DFT results

DFT-PBEsol run on B2 NiAl (Pm-3m), (110) surface, 14.2 Å film finished: specific surface energy = 1.84 J/m²
DFT-PBE run on (10-11) Pd2Pt3 surface (No. 166), d_slab = 4.8 Å (remark: doubtful: it includes the strain energy of another functional's geometry) finished: specific surface energy = 1.73 J/m²
DFT-PBE run on (11-20) CuNb surface (No. 194), d_slab = 6.0 Å (remark: doubtful: it includes the strain energy of another functional's geometry) finished: specific surface energy = 1.86 J/m²
DFT-PBE run on SnSiO4 (Cmmm), (010) surface, 6.4 Å film (remark: doubtful: it includes the strain energy of another functional's geometry) finished: specific surface energy = 0.83 J/m²
SevenNet-0 (machine-learned potential) run on (001) MnP-type NiSi surface (No. 62), d_slab = 8.5 Å finished: specific surface energy = 1.45 J/m²
PET-OMat-S (machine-learned potential) run on (001) Ni3Pt surface (No. 15), d_slab = 5.5 Å finished: specific surface energy = 2.21 J/m²
DFT-PBEsol run on (100) Mo5W surface (No. 12), d_slab = 15.4 Å finished: specific surface energy = 3.27 J/m²
DFT-PBEsol run on (11-20) C2SiTa surface (No. 160), d_slab = 8.0 Å finished: specific surface energy = 2.09 J/m²
DFT-PBE run on InAlPAs (P3m1), (11-20) surface, 8.2 Å film finished: specific surface energy = 0.51 J/m²
WC run on β-Si3N4 (P63/m), (0001) surface, 7.3 Å film finished: specific surface energy = 3.00 J/m²; vs expt.: Si3N4 (phase not stated): mean surface energy = 1.8 J/m² (clean powder surface)
DFT (LDA) run on (0001) Rh3W surface (No. 194), d_slab = 8.7 Å (remark: doubtful: it includes the strain energy of another functional's geometry) finished: specific surface energy = 2.99 J/m²
DFT-PBE run on TiWN (P3m1), (11-20) surface, 4.5 Å film finished: specific surface energy = 2.59 J/m²
DFT-PBE run on (001) MoSi6W2 surface (No. 21), d_slab = 6.6 Å (remark: doubtful: it includes the strain energy of another functional's geometry) finished: specific surface energy = 2.06 J/m²
MACE-MPA-0 (machine-learned potential) run on orthorhombic tridymite (O2Si) (No. 20), (110) facet, d_slab = 4.4 Å finished: specific surface energy = 0.57 J/m²; vs expt.: O2Si (phase not stated): mean surface energy = 0.287 J/m²
PET-MAD-S 1.6 (machine-learned potential) run on wurtzite AlN (P63mc), (10-10) surface, 8.1 Å film finished: specific surface energy = 2.35 J/m²
PET-OMAD-S (machine-learned potential) run on (110) NaCl-type CdSe surface, d_slab = 16.0 Å finished: specific surface energy = 0.58 J/m²
DFT (r2SCAN) run on (100) MoSi2Ti surface (No. 31), d_slab = 7.9 Å finished: specific surface energy = 2.02 J/m²
DFT (LDA) run on AuIn2 (Fm-3m), (111) surface, 15.5 Å film (remark: doubtful: it includes the strain energy of another functional's geometry) finished: specific surface energy = 0.73 J/m²
MACE-MPA-0 (machine-learned potential) run on S (Pm-3m), (001) surface, 5.1 Å film finished: specific surface energy = -0.05 J/m²
DFT-PBEsol run on (110) Hf surface (No. 225), d_slab = 18.7 Å finished: specific surface energy = 1.93 J/m²
DFT-PBEsol run on (10-10) CHfN2Zr2 surface (No. 164), d_slab = 8.4 Å finished: specific surface energy = 2.96 J/m²
PET-MAD-S 1.6 (machine-learned potential) run on (11-20) ordered W0.5Mo0.5N surface (No. 156), d_slab = 7.3 Å finished: specific surface energy = 1.44 J/m²
DFT-PBE run on C54 TiGe2 (Fddd), (100) surface, 5.1 Å film finished: specific surface energy = 0.91 J/m²
DFT-PBEsol run on (110) AgCuPtZn surface (No. 25), d_slab = 8.9 Å finished: specific surface energy = 1.27 J/m²
non-SCC DFTB+LJ (tight binding) run on (11-20) w-BN surface (No. 186), d_slab = 6.4 Å finished: specific surface energy = 1.50 J/m²
MACE-MPA-0 (machine-learned potential) run on (11-20) LiRh surface (No. 187), d_slab = 5.3 Å finished: specific surface energy = 1.52 J/m²
DFT-PBE run on (11-20) AlGaO3 surface (No. 161), d_slab = 9.9 Å finished: specific surface energy = 1.56 J/m²
DFT (LDA) run on (11-20) C2InV surface (No. 160), d_slab = 6.8 Å (remark: doubtful: it includes the strain energy of another functional's geometry) finished: specific surface energy = 1.81 J/m²
DFT-PBEsol run on (101) LiMgN surface (No. 131), d_slab = 5.8 Å finished: specific surface energy = 0.77 J/m²
DFT-PBE run on (0001) Ag surface (No. 166), d_slab = 21.8 Å finished: specific surface energy = 0.77 J/m²; vs expt.: Ag (Fm-3m): mean surface energy = 1.13 J/m² (solid-vapor)
PBE+U run on (110) MgO6V2 surface (No. 12), d_slab = 9.6 Å (remark: doubtful: it includes the strain energy of another functional's geometry) finished: specific surface energy = 0.60 J/m²
DFT-PBEsol run on (100) Au2InSn surface (No. 31), d_slab = 4.0 Å finished: specific surface energy = 0.66 J/m²